{"compound": "Ba₄Ir₃O₁₀", "space_group": "#14", "method": "DFT-r2SCAN", "bulk over shear modulus": 2.62, "longitudinal sound speed [km/s]": 4.46, "transverse sound speed [km/s]": 2.24, "mean sound speed [km/s]": 2.52, "Debye temperature [K]": 304, "minimum lattice thermal conductivity [W/(m K)]": 0.82}
{"compound": "LaZnBiO", "space_group": "#129", "method": "DFT-r2SCAN", "bulk over shear modulus": 3.54, "longitudinal sound speed [km/s]": 3.25, "transverse sound speed [km/s]": 1.47, "mean sound speed [km/s]": 1.66, "Debye temperature [K]": 175, "minimum lattice thermal conductivity [W/(m K)]": 0.43}
{"compound": "Ba₃LaAu₄", "space_group": "#123", "method": "DFT-r2SCAN", "remark": "metallic, and in good metals electrons carry most of the heat", "bulk over shear modulus": 2.59, "longitudinal sound speed [km/s]": 2.66, "transverse sound speed [km/s]": 1.34, "mean sound speed [km/s]": 1.50, "Debye temperature [K]": 143, "minimum lattice thermal conductivity [W/(m K)]": 0.30}
{"compound": "TlCdBr₃", "space_group": "#62", "method": "r2SCAN+rVV10", "bulk over shear modulus": 2.40, "longitudinal sound speed [km/s]": 2.60, "transverse sound speed [km/s]": 1.34, "mean sound speed [km/s]": 1.50, "Debye temperature [K]": 145, "minimum lattice thermal conductivity [W/(m K)]": 0.31}
{"compound": "Ca₂BiVO₆", "space_group": "#36", "method": "DFT-r2SCAN", "bulk over shear modulus": 2.17, "longitudinal sound speed [km/s]": 4.75, "transverse sound speed [km/s]": 2.54, "mean sound speed [km/s]": 2.83, "Debye temperature [K]": 344, "minimum lattice thermal conductivity [W/(m K)]": 0.91}
{"compound": "Ba₂BiO₄", "space_group": "#1", "method": "DFT-r2SCAN", "bulk over shear modulus": 2.25, "longitudinal sound speed [km/s]": 4.51, "transverse sound speed [km/s]": 2.38, "mean sound speed [km/s]": 2.66, "Debye temperature [K]": 300, "minimum lattice thermal conductivity [W/(m K)]": 0.74}
{"compound": "BiGeTe3", "space_group": "C2/m", "method": "r2SCAN+rVV10", "bulk over shear modulus": 1.55, "longitudinal sound speed [km/s]": 2.89, "transverse sound speed [km/s]": 1.70, "mean sound speed [km/s]": 1.89, "Debye temperature [K]": 177, "minimum lattice thermal conductivity [W/(m K)]": 0.35}
{"compound": "CsRb₃Cd₂Pb₂", "space_group": "#6", "method": "DFT-r2SCAN", "bulk over shear modulus": 2.11, "longitudinal sound speed [km/s]": 2.02, "transverse sound speed [km/s]": 1.09, "mean sound speed [km/s]": 1.21, "Debye temperature [K]": 102, "minimum lattice thermal conductivity [W/(m K)]": 0.19}
{"compound": "SrAu₄Zn₆", "space_group": "#187", "method": "DFT-r2SCAN", "remark": "metallic, and in good metals electrons carry most of the heat", "bulk over shear modulus": 5.18, "longitudinal sound speed [km/s]": 3.36, "transverse sound speed [km/s]": 1.32, "mean sound speed [km/s]": 1.49, "Debye temperature [K]": 169, "minimum lattice thermal conductivity [W/(m K)]": 0.48}
{"compound": "Y6AsP5", "space_group": "C2/m", "method": "DFT-r2SCAN", "remark": "metallic, and in good metals electrons carry most of the heat", "bulk over shear modulus": 1.41, "longitudinal sound speed [km/s]": 6.15, "transverse sound speed [km/s]": 3.72, "mean sound speed [km/s]": 4.11, "Debye temperature [K]": 429, "minimum lattice thermal conductivity [W/(m K)]": 0.93}
{"compound": "SrCrRuP₂", "space_group": "#119", "method": "DFT-r2SCAN", "remark": "metallic, and in good metals electrons carry most of the heat", "bulk over shear modulus": 1.78, "longitudinal sound speed [km/s]": 5.12, "transverse sound speed [km/s]": 2.90, "mean sound speed [km/s]": 3.22, "Debye temperature [K]": 363, "minimum lattice thermal conductivity [W/(m K)]": 0.87}
{"compound": "LaTiPO", "space_group": "#129", "method": "DFT-r2SCAN", "remark": "metallic, and in good metals electrons carry most of the heat", "bulk over shear modulus": 2.09, "longitudinal sound speed [km/s]": 5.33, "transverse sound speed [km/s]": 2.88, "mean sound speed [km/s]": 3.21, "Debye temperature [K]": 359, "minimum lattice thermal conductivity [W/(m K)]": 0.87}
{"compound": "BiSn₄S₇", "space_group": "#8", "method": "r2SCAN+rVV10", "remark": "metallic, and in good metals electrons carry most of the heat", "bulk over shear modulus": 2.18, "longitudinal sound speed [km/s]": 3.45, "transverse sound speed [km/s]": 1.84, "mean sound speed [km/s]": 2.05, "Debye temperature [K]": 211, "minimum lattice thermal conductivity [W/(m K)]": 0.47}
{"compound": "ZnAl₂Te₄", "space_group": "#227", "method": "r2SCAN+rVV10", "bulk over shear modulus": 2.06, "longitudinal sound speed [km/s]": 4.15, "transverse sound speed [km/s]": 2.25, "mean sound speed [km/s]": 2.51, "Debye temperature [K]": 249, "minimum lattice thermal conductivity [W/(m K)]": 0.53}
{"compound": "Hf₄C₃As", "space_group": "#194", "method": "DFT-r2SCAN", "remark": "metallic, and in good metals electrons carry most of the heat", "bulk over shear modulus": 1.38, "longitudinal sound speed [km/s]": 5.82, "transverse sound speed [km/s]": 3.53, "mean sound speed [km/s]": 3.90, "Debye temperature [K]": 481, "minimum lattice thermal conductivity [W/(m K)]": 1.2}
{"compound": "Ca₂Rh₅GaSi₂", "space_group": "#127", "method": "DFT-r2SCAN", "remark": "metallic, and in good metals electrons carry most of the heat", "bulk over shear modulus": 2.46, "longitudinal sound speed [km/s]": 5.45, "transverse sound speed [km/s]": 2.80, "mean sound speed [km/s]": 3.14, "Debye temperature [K]": 372, "minimum lattice thermal conductivity [W/(m K)]": 0.98}